{"compound": "LaPtGe3", "space_group": "I4mm", "method": "PBEsol", "lowest zone-center optical phonon frequency (negative if imaginary) [1/cm]": 78.26}